First-principles data

crystal	symmetry	case	theory	remark	result
Sr₃BSbO₃	P6₃/mmc	Bi(Sb), substitution level 1/6	sX-LDA	-	calculated widest DOS gap near the Fermi level EF 2.450 eV; calculated highest occupied to lowest unoccupied eigenvalue gap 2.450 eV
PdNi	-	(11-20) film, about 8 Å thick, with Ru for the outermost Pd	r²SCAN	doubtful: this method may have relaxed the cell to another structure than the given one	E_vac − EF 4.09 eV
Mg₂CdHgTe₄	I4̄	neutral Mgᵢ, 32-atom host supercell	HSE	-	calculated widest DOS gap near the Fermi level EF 1.144 eV; calculated highest occupied to lowest unoccupied eigenvalue gap 1.144 eV
PtPdSe₄	C2/m	-	HSE06+D3(BJ)	-	calculated electronic band gap 0.00 eV
ZrNbSb (100) surface	Pnma	11.0 Å thick film	GGA-PBEsol	-	E_vac − EF 3.21 eV
Mg₂Y	I4₁/amd	Lu(Y), substitution level 1/8	vdW-DF2	-	density of states N(E) averaged over approximately EF ± 0.4 eV 0.979 states/eV per atom
InTaO₄	Pnc2	neutral Ta(In), 24-atom host supercell	r²SCAN	-	mean outward displacement of first-shell atoms from the defect site -0.101 Å; maximum host-atom displacement 0.166 Å
MgHf₃Pt₂ (110) surface	Pmc2₁	7.8 Å thick film	r²SCAN	-	mean nearest-neighbour (NN) spacing 2.649 Å; film thickness t from the outermost nuclear positions 6.982 Å; minimum atomic pair distance r_min 2.551 Å
WFe₄Zn	F4̄3m	Au(Fe), substitution level 1/16	PET-OMat-S (machine-learned potential)	-	substitution energy E_sub 1.50 eV
SrCaIn₂Al₂Te₄Se₄	P2	-	PET-MAD-S 1.6+D3(BJ) (machine-learned potential)	-	bulk modulus K 29 GPa
TaW5Mo2	Pbam	neutral W vacancy (site 1 of 3), 32-atom cell, from the pure elements	GGA-PBEsol	doubtful	energy of formation 4.07 eV
ZrNbNO3	P21	(100) surface, 14.9 Å film	GGA-PBEsol	doubtful: the cell isn't fully relaxed	calculated electronic band gap 2.52 eV
Ti₂InN (112̄0) surface	R3m	4.6 Å thick film	HSE	-	density of states N(E) averaged over approximately EF ± 0.2 eV 0.267 states/eV per atom
LiTlZnSe₂ (110) surface	C2/m	11.6 Å thick film	MACE-MPA-0 (machine-learned potential)	-	surface formation energy 0.37 J/m2
C1b MnRhSb (110) surface	-	8.5 Å thick film	HSE	doubtful: it includes the strain energy of another functional's geometry	surface formation energy 1.13 J/m2
MgLaCuZn	F4̄3m	-	PET-MAD-S 1.6 (machine-learned potential)	-	atomic volume 21.0 A^3/atom